First-principles data

Within HISS, ZrP₂ (P6/mmm, hexagonal) (cell parameters taken from ZrGa₂) is found to have an average DOS within approximately ±0.2 eV of the Fermi level of 0.425 states/eV per atom and an avg. Fermi velocity vF of 9.310 10⁵ m/s.